Computed values

NH$_2$/H-terminated Si(100)-(2×1) (one of each per dimer, all NH$_2$ on the same side of the dimer row), band of the antisymmetric N-H stretch of weakly hydrogen-bonded NH2 bonded to Si (one mode per cell) at the reacting site after the step N-H* + MoO2Cl2 → N-MoO2Cl* + HCl, 1.2 nm² cell
functional: rev-vdW-DF2
remark: the product may have lower forms
mean internuclear distance r of the bonds taking part in the stretch: 1.020 Å

SiO$_2$ (amorphous, surface OH: 4.1 nm⁻²), band of the symmetric C-H stretch of CH3 bonded to Si (2 modes per cell) at the reacting site after the step O-H* + O-SiMe2(NMe2)* → (O)2SiMe2* + HNMe2 (earlier: SiMe2(NMe2)2 binds at O-H and loses NMe2 as HNMe2), 1.5 nm² cell
functional: r2SCAN+rVV10
remark: one small patch, and a learned potential made the glass; the product may have lower forms
mean internuclear distance r of the bonds taking part in the stretch: 1.094 Å
Cartesian harmonic force constant k coupling the two atoms along their bond: 30.2 eV/Å²

β-Si$_3$N$_4$(0001) with 6.0 NH$_2$/nm² and 6.0 NH/nm², band of the antisymmetric N-H stretch of hydrogen-bonded NH2 bonded to Si (one mode per cell) at the reacting site before the step N-MoF5* + N2H4 → N-MoF4(NHNH2)* + HF (earlier: MoF6 binds at N-H and loses F as HF; one surface proton had also moved), 1.5 nm² cell
functional: DFT-PBEsol
mean internuclear distance r of the bonds taking part in the stretch: 1.025 Å

hydroxylated α-Al$_2$O$_3$(0001) slab bearing 15.3 bridging OH per square nanometer of surface, band of the O-H stretch of OH bonded to two Al (the higher in wavenumber of 2 such; 2 modes per cell) at the reacting site before the step O-H* + MoOCl4 → O-MoOCl3* + HCl, 1.4 nm² cell
functional: r2SCAN+rVV10
mean internuclear distance r of the bonds taking part in the stretch: 0.957 Å
Cartesian harmonic force constant k coupling the two atoms along their bond: 51.1 eV/Å²